Calculated properties

crystal  space group  system  method  remark  result
Ga-Zn-O in the amorphous phase (Ga:Zn at. ratio 1:2)  -  O atom (neighbours Ga at 1.83 Å (which has 3 O), Ga at 1.88 Å (4 O), Zn at 1.96 Å (4 O); 3.01 Å from the defect) at an O vacancy holding one H (charge 0; as H on metal; the missing O was bonded to 2 Ga and 1 Zn; nearest metals Zn at 1.7 Å, Ga at 2.1 Å, Ga at 2.1 Å, Ga at 3.4 Å and Zn at 3.4 Å)  LAK on r2SCAN geometries  not checked against measurements; a learned potential made the glass; it may ionize in a larger cell; this form is never the stable one in HSE06  isotropic ¹⁷O hyperfine coupling -67.0 MHz; principal ¹⁷O hyperfine value (smallest in size) -58.7 MHz; principal ¹⁷O hyperfine value (middle in size) -59.0 MHz; principal ¹⁷O hyperfine value (largest in size) -83.3 MHz
a free-standing (101) film of 5 cation layers cut from polar orthorhombic (Pca21) HfO2  -  polar axis c, bare  LDA on r2SCAN+rVV10 geometries  not checked against measurements; it may have no barrier to the lower form; only metastable  vacuum level at the polarization's positive face minus that at its negative face -1.48 eV
hydroxylated α-cristobalite SiO<sub>2</sub>(101) with 4.9 single silanols per nm²  -  reaction O-Fe(C5H5)* + O3 → O-Fe(C5H5O3)* (oxidant's insertion; following O-H* + FeCp2 → O-Fe(C5H5)* + CpH; the grafted Fe is bonded to one O and one OH of the surface), slab model with a 1.63 nm² lateral cell  transition-state theory on HSE06-D3(BJ)//r2SCAN+rVV10  not checked against measurements; a barrierless path may exist; one determinant describes ozone poorly  log10 of the rate of crossing the barrier in s⁻¹ (from the gas at 1 Torr, per free site, 100 °C) 2.9; log10 of the rate of crossing the barrier in s⁻¹ (from the gas at 1 Torr, per free site, 200 °C) 2.4; log10 of the rate of crossing the barrier in s⁻¹ (from the gas at 1 Torr, per free site, 300 °C) 2.1; log10 of the rate of crossing the barrier in s⁻¹ (from the gas at 1 Torr, per free site, 400 °C) 1.9; log10 of the rate constant of crossing the barrier in s⁻¹ (from an intermediate, 100 °C) 7.9; log10 of the rate constant of crossing the barrier in s⁻¹ (from an intermediate, 200 °C) 8.8
In-Zn-O in the amorphous phase (In:Zn at. ratio 5:1)  -  O atom (of a hydroxyl; neighbours In at 2.23 Å (which has 6 O), In at 2.26 Å (5 O), In at 2.28 Å (5 O); H at 0.984 Å; 0.98 Å from the defect) at interstitial H (charge +1; as a hydroxyl; nearest metals In at 2.4 Å, In at 2.6 Å, Zn at 2.8 Å, In at 2.8 Å and In at 2.8 Å)  LAK on r2SCAN geometries  such values missed their lab check; a learned potential made the glass  quadrupole coupling C_Q of ¹⁷O -5.46 MHz; field-gradient asymmetry η 0.38
gaseous Mo(C2Me2)(CO)5  -  name: (2-butyne)pentacarbonylmolybdenum  PBE0-D3(BJ)//ωB97X-D3(BJ)  not checked against measurements  vertical ionization energy 7.56 eV; adiabatic ionization energy 7.22 eV; adiabatic electron affinity (the anion is in loosely held pieces) 1.01 eV; anion vertical detachment energy (the anion is in loosely held pieces) 1.88 eV
Si-centred dangling bond with mixed Si₂Ge back-bonding near SiO<sub>2</sub> on Si-strained Si<sub>0.5</sub>Ge<sub>0.5</sub>(001)  -  0.8 Å into the Si0.5Ge0.5 from interface 2, total charge 0, reaction: Si-H + H′2 → Si-H′ + HH′  HISS + transition-state theory with a kT/h prefactor  one path at one site in one model; the same calculation in HSE06 missed its lab check  log10 of the zero-point-corrected forward rate per second (at 125 °C) -19.0; log10 of the zero-point-corrected forward rate per second (at 400 °C) -5.7; log10 of the zero-point-corrected reverse rate per second (at 125 °C) -13.9; log10 of the zero-point-corrected reverse rate per second (at 400 °C) -2.7
reaction of Ga(CH<sub>3</sub>)(OH)<sub>2</sub> with H<sub>2</sub>O to form Ga(OH)<sub>3</sub> and CH<sub>4</sub> in the gas phase  -  -  ωB97X-D3(BJ)  -  activation entropy at 298 K and 1 bar (from separated reactants, singlet path) -148.6 J/(mol K); zero-point contribution to the activation enthalpy (from separated reactants, singlet path) -4.0 kJ/mol
Ti<sub>2</sub>AlC  No. 194  Li interstitial (Li<sub>i</sub>)  PBEsol on r2SCAN geometries  not checked against measurements; a structure wasn't relaxed in its final electronic state  solution energy (against bulk Li) 1.11 eV
hydroxylated α-Al2O3(0001), with 15.3 bridging OH per nm²  -  Cl atom (in Cl2Si; bonded to Si; accepting an H bond from O; Cl-Si 2.19 Å) of the adsorbed product of the step O-H* + O-SiCl3* → (O)2SiCl2* + HCl (earlier: SiCl4 binds at O-H and loses Cl as HCl), coverage 0.73 per nm²  PBEsol ΔSCF on r2SCAN+rVV10 geometries  its lab check passed, but had no case like this; the product may have lower forms  core-level Cl 2p3/2 binding energy (from the vacuum level of the adsorbate-free surface, calibrated to one measured line) 203.42 eV
single-layer MoS<sub>2</sub>  -  one impact of a neutral 25 eV Cl atom, normal incidence, impact line 1.44 Å from one top S atom and 1.89 Å from another top S atom, slab at 0 K  PBEsol on r2SCAN geometries  not checked against measurements; a longer run might end differently; one trajectory, not a mean  lasting energy change (of the relaxed slab holding the Cl and whatever left it, at rest, over the untouched slab and the free projectile) -1.02 eV
Si at the Σ27 (115)[1-10] symmetric tilt grain boundary of fcc Cu  -  Cu-site substitution, solute areal density 3.01 nm⁻²  r2SCAN + Landauer transport  this method missed its lab check on pure metals' clean boundaries; may depend on the cell's size; may not be converged; the boundary changed form in its last relaxation  specific resistance added to the clean boundary's 0.153 fΩ m²; specific resistance 0.274 fΩ m²; mean electron reflection probability 23.6 %; Landauer conductance per area 0.8623 ×10¹⁵ S/m²
GaAs(110), with one OH on each top Ga and one H on each top As  -  surface O atom (bonded to Ga, and to Si of the adsorbate; level with the adsorbate-free surface's top heavy atom) beside the adsorbed product of the step O-H* + Si2Cl6 → O-Si(SiCl3)Cl2* + HCl (SiCl3 = trichlorosilyl), coverage 0.74 per nm²  PBEsol ΔSCF on r2SCAN+rVV10 geometries  its lab check passed, but had no case like this; the surface is metastable, as it has a lower form; the product may have lower forms  core-level O 1s binding energy (from the vacuum level of the adsorbate-free surface, calibrated to one measured line) 535.92 eV
perovskite SrHfO3 with 1 Na for Sr and 1 F for O in 8 formula units  -  lowest arrangement found, stress-free, space group Pm  HSE06 on r2SCAN+rVV10 geometries  not checked against measurements  computed band gap 5.87 eV
clean Pt(111) surface  -  C atom (in C2H5Zn; bonded to 3 H and C) of the adsorbed product of the step ZnEt2 → ZnEt* + Et*, surface coverage 0.94 nm⁻²  RPBE ΔSCF on r2SCAN+rVV10 geometries  not checked against measurements; the program warned about the relaxation's electronic state; the product may have lower forms  core-level C 1s binding-energy shift (relative to C bonded to 3 H and C in gaseous ZnEt2, after adding the adsorbate-free surface's work function) -1.01 eV
amorphous In-Ga-Zn-O (In:Ga:Zn = 5:1:6)  -  Ga atom (bonded to 4 O; 2.67 Å from the defect) at interstitial H (charge +1; as a hydroxyl; nearest metals Zn at 2.4 Å, Zn at 2.4 Å, In at 2.6 Å, Ga at 2.7 Å and In at 2.9 Å)  DFT-r2SCAN  such values missed their lab check; a learned potential made the glass  quadrupole coupling C_Q of ⁷¹Ga 7.7 MHz; field-gradient asymmetry η 0.76
clean rutile GeO<sub>2</sub> (110) surface  -  ordered monolayer of the thiol C4H10S (R-SH → RS* + H*, R = butyl, H* on a surface anion), molecules packed at 4.2 per nm², 3 to a cell  r2SCAN+rVV10 on rev-vdW-DF2 geometries  this kind of calculation missed its lab check; sensitive to the slab's thickness; such changes were mostly too negative; not every molecule is bonded to the surface; protons moved, so the layer isn't quite the equation's product  change in work function on coating (the step in the vacuum level, with no band bending) -1.63 eV
Al(N(CH<sub>3</sub>)<sub>2</sub>)3* → Al(N(CH<sub>3</sub>)<sub>2</sub>)2* + N(CH<sub>3</sub>)<sub>2</sub>* step on RuAl(100), Al-terminated, with a preadsorbed O layer of 16.1 atoms nm⁻²  -  slab area 1.61 × 10⁻¹⁴ cm² per cell  RPBE//rev-vdW-DF2  the surface itself rearranges; counts from the reactant's rearranged layer; the top may be too high, as its layer is in a higher form than the reactant's; may include a further rebuilding of the surface; only an estimate, as no saddle converged  energy of the transition state less that on the clean surface, both relative to the gas 0.48 eV
reaction NiCp(NO)* → Ni(NO)* + (Cp)* on Ni/Si-terminated NiSi(111) precovered with 2.6 Si per nm²  -  slab area 1.16 × 10⁻¹⁴ cm² per cell  optB88-vdW//rev-vdW-DF2  the same calculation in rev-vdW-DF2 missed its lab check on clean surfaces' barriers; the path may rise further; only an estimate, as no saddle converged  energy of the transition state relative to the gas-phase reactant -1.03 eV
layered hexagonal ZnO with Ge donors on 4.17% of the cation sublattice and compensating metal-site vacancies on 4.17% of it, flat layers imposed  -  relaxed lattice parameters and positions (zero stress), one Zn<sub>44</sub>Ge<sub>2</sub>O<sub>48</sub> SQS, no configurational averaging  r2SCAN+rVV10  -  effective coordination number of Zn 4.4; mean bond length of Zn 2.017 Å; effective coordination number of Ge 4.5; mean bond length of Ge 1.836 Å; effective coordination number of O 4.2; mean bond length of O 2.003 Å
ordered Hf<sub>0.5</sub>Zr<sub>0.5</sub>O<sub>2</sub>  No. 7  complex of an Y dopant on a Hf site and a Ti dopant on a Hf site (YHf–TiHf), polar orthorhombic phase, Hf and Zr in alternate (001) planes, charge 0, spin 1/2, about C1 symmetry, nucleus: Ti with 7 O at 1.87 to 2.35 Å, part of the defect, 2.14 Å from the atom with the most spin  DD-PBE0 on HSE06 geometries  a lower, rearranged state exists  net spin on the atom (in its Voronoi cell) -0.036 electrons
4H-SiC  -  complex of a Si vacancy and a P dopant on a Si site (VSi–PSi), 4H polytype, charge -2, C1 but nearly Cs symmetry, local vibrational mode: the 2nd highest of 3 found about its light atoms, mostly of atoms other than the defect's P, in a phonon gap  DFT-r2SCAN  -  share of the mode's kinetic energy (on a C 1.86 Å from the defect's P) 0.39; share of the mode's kinetic energy (on a C 1.85 Å from the defect's P) 0.21; share of the mode's kinetic energy (on a C 1.84 Å from the defect's P) 0.11; share of the mode's kinetic energy (on the defect's P) 0.03
Si3H8 adsorbed on Co/Si-terminated CoSi(100) precovered with 13.7 Si per nm²  -  1.17 nm² cell  rev-vdW-DF2  this method missed its lab check on clean surfaces  adsorption energy (negative if bound) -0.58 eV
gaseous ZnH(NEtMe)  -  name: (ethylmethylamido)hydridozinc  G0W0@ωB97X-D3(BJ)//ωB97X-D3(BJ)  not checked against measurements  binding energy of occupied level 2 (counted from the highest, with levels of like energy grouped) 10.8 eV; binding energy of occupied level 3 (counted from the highest, with levels of like energy grouped) 12.0 eV; binding energy of occupied level 4 (counted from the highest, with levels of like energy grouped) 12.5 eV; binding energy of occupied level 5 (counted from the highest, with levels of like energy grouped) 12.7 eV; binding energy of occupied level 6 (counted from the highest, with levels of like energy grouped) 13.4 eV; binding energy of occupied level 7 (counted from the highest, with levels of like energy grouped) 14.3 eV
In-Ga-O in the amorphous phase (In:Ga at. ratio 1:2)  -  O atom (bonded to 4 Ga; to 3 Ga without the defect; 3.19 Å from the defect) at an O vacancy (charge 0; the missing O was bonded to 2 Ga; nearest metals Ga at 1.6 Å, Ga at 1.7 Å, Ga at 2.6 Å, In at 3.3 Å and In at 3.5 Å)  HSE06 on r2SCAN geometries  such values missed their lab check; a learned potential made the glass  quadrupole coupling C_Q of ¹⁷O -4.10 MHz
clean Mo(110) surface  -  band of the symmetric Mo-Si stretch of SiH bonded to four Mo (one mode per cell) at the reacting site after the step SiH3* → SiH2* + H* (earlier: SiH4 dissociates at its bond to H), computational cell 1.1 nm² in area  r2SCAN+rVV10  not checked against measurements; the product may have lower forms  infrared intensity (per cell, field normal to the surface) 1.5 km/mol
amorphous In-Ga-Zn-O (In:Ga:Zn = 3:2:1)  -  O atom (bonded to 3 In and 1 Zn; 3.68 Å from the defect) at interstitial H (charge +1; as a hydroxyl; nearest metals Zn at 2.3 Å, In at 2.4 Å, In at 2.6 Å, In at 2.7 Å and In at 3.5 Å)  LAK on r2SCAN geometries  such values missed their lab check; a learned potential made the glass  quadrupole coupling C_Q of ¹⁷O 2.17 MHz
InP  -  complex of a P vacancy and a C dopant on a P site (VP–CP), most favourable atomic arrangement for each defect charge  DD-r2SCAN  -  relaxation volume (charge 0) -30.5 Å³; slope of the formation energy with tensile biaxial strain in the (001) plane (charge 0, minimum over orientations) 86 meV/%; slope of the formation energy with tensile biaxial strain in the (001) plane (charge 0, maximum over orientations) 168 meV/%; slope of the formation energy with tensile strain under uniaxial stress along [110] (charge 0, minimum over orientations) 26 meV/%; slope of the formation energy with tensile strain under uniaxial stress along [110] (charge 0, maximum over orientations) 126 meV/%
reaction Al(CH3CH(CH2)CH3)3Cl* + Co(tmeda)Cl* → Co(CH3CH(CH2)CH3)(tmeda)Cl* + Al(CH3CH(CH2)CH3)2Cl* on Al/Co-terminated CoAl(110)  -  tmeda: tetramethylethylenediamine  optB88-vdW//rev-vdW-DF2  this method puts whole depositions too far uphill; a bond is so stretched that an adsorbate may be little more than its pieces  reaction energy (each species adsorbed separately) -0.22 eV
amorphous In-Ga-Zn-O (In:Ga:Zn = 2:3:1)  -  O atom (bonded to 1 In, 1 Ga and 2 Zn; 3.81 Å from the defect) at an O vacancy (charge 0; the missing O was bonded to 1 In and 2 Ga; nearest metals In at 1.3 Å, Ga at 1.8 Å, Ga at 2.4 Å, In at 3.3 Å and Zn at 3.5 Å)  DFT-r2SCAN  such values missed their lab check; a learned potential made the glass; the sign means little, as η is near 1  quadrupole coupling C_Q of ¹⁷O -2.51 MHz; field-gradient asymmetry η 0.96
gas-phase dissociative electron attachment e⁻ + W(CO)5(NMe3) → W(CO)4(NMe3)⁻ + CO  -  -  PBE0-D3(BJ)//ωB97X-D3(BJ)  not checked against measurements  thermochemical threshold energy at 0 K 0.53 eV
RuSi  No. 221  vacancy-mediated migration of Re, Ru sublattice, paired with V_Ru, rich limits at the elemental references or the onset of spontaneous vacancy formation, other compounds not considered  PBEsol on r2SCAN geometries  the same calculation in r2SCAN missed its lab check; diffusion in real samples may be far faster  activation energy of diffusion with equilibrium vacancies (Ru-rich) 5.99 eV; activation energy of diffusion with equilibrium vacancies (Si-rich) 5.07 eV
CF<sub>2</sub> adsorbed on the clean Nb(110) surface  -  molecularly adsorbed at 0.81 per nm²  r2SCAN+rVV10  at best metastable, as a reacted form is lower in r2SCAN+rVV10  net Bader charge on the adsorbate -1.08 e; work function change on adsorption 0.02 eV